Calculations on V_O near the HfSiO4/Si(001) interface (2.7 Å into the amorphous HfSiO4 from interface 1, the upper (001) face of Si against HfSiO4, total charge 0, reaction: the O vacancy + H2 → 2 H on its cations) with RPBE (remark: one path at one site in one model; the end differs between HSE06 and r2SCAN; not checked against measurements) yield a FS energy referenced to the separated reactants, neutral site and gas-phase H2 of 0.23 eV.

With r2SCAN+rVV10, we obtain for V_O near the HfO2/Si(001) interface (1.1 Å into the amorphous HfO2 from interface 1, the upper (001) face of Si against HfO2, total charge 0, reaction: the O vacancy + H2 → 2 H on its cations) (remark: one path at one site in one model; the bonds that change differ from those named; not checked against measurements) a FS energy referenced to the separated reactants, neutral site and gas-phase H2 of -0.17 eV.